| formula | space group | theory | result |
|---|---|---|---|
| Cu2SiTe4 | P-42m | r2SCAN+rVV10 | Cu-site Vzz 0.91 ×10²¹ V/m²; asymmetry parameter of the electric field gradient at Cu 0.51; magnitude of CQ(Cu) 4.83 MHz; highest-frequency Cu NQR line 2.52 MHz; Si-site Vzz -0.11 ×10²¹ V/m²; asymmetry parameter of the electric field gradient at Si 0.00 |
| magnesium rhodium iridium boride (MgRh2IrB) | P4/mmm | r2SCAN | Mg-site Vzz 0.35 ×10²¹ V/m²; asymmetry parameter of the electric field gradient at Mg 0.00; magnitude of CQ(Mg) 1.67 MHz; highest-frequency Mg NQR line 0.502 MHz; Rh-site Vzz -4.73 ×10²¹ V/m²; asymmetry parameter of the electric field gradient at Rh 0.69 |
| AgZn4 intermetallic | Immm | r2SCAN | interband ε2 at 3 eV 9.8; interband ε2 at 5 eV 2.1 |
| palladium hafnium fluoride (PdHfF6) | R-3 | r2SCAN | hull distance 36 meV/atom; atomization energy per atom 5.01 eV per atom; density 5.45 g/cm3; ΔEf with SOC -3.040 eV per atom |